Simulation summary

K10SrSi12 in I-43m by r2SCAN meta-GGA → m_e* 1.40 m₀
CsS2 in I-42d by r²SCAN+rVV10 → m_e* 2.00 m₀
K2Fe2O(AsO4)2 in No. 62 by r²SCAN+U → m_e* 2.70 m₀
Ag2FeScO4 in No. 164 by r²SCAN+U → m_e* 9.80 m₀
Al2Se3 in P21/c by r²SCAN+rVV10 → m_e* 0.58 m₀
NaCrP2O7 in No. 14 by r²SCAN+U → m_e* 6.70 m₀
half-Heusler LiMgBi in No. 216 by r²SCAN+rVV10 → m_e* 0.09 m₀
SrSeO4 in No. 63 by r2SCAN meta-GGA → m_e* 0.59 m₀